## AgLi$_2$Sb (space group Cmcm, No. 63)
HSE06 with spin-orbit coupling results
difference between the direct and fundamental band gaps (HSE06+SOC): 0.02 eV
HSE06 energy gap without minus with spin-orbit interaction: 0.03 eV

## Ca3SnTe4 (space group I4/mmm)
HSE06 with spin-orbit coupling results
difference between the direct and fundamental band gaps (HSE06+SOC): 0.00 eV
HSE06 energy gap without minus with spin-orbit interaction: 0.19 eV

## AsGa$_4$P$_3$ (space group P$\bar{4}$3m, No. 215)
HSE06 with spin-orbit coupling results
difference between the direct and fundamental band gaps (HSE06+SOC): 0.00 eV
HSE06 energy gap without minus with spin-orbit interaction: 0.06 eV

## HgMg$_4$S$_5$ (space group I4/m, No. 87)
HSE06 with spin-orbit coupling results
difference between the direct and fundamental band gaps (HSE06+SOC): 0.68 eV
HSE06 energy gap without minus with spin-orbit interaction: 0.02 eV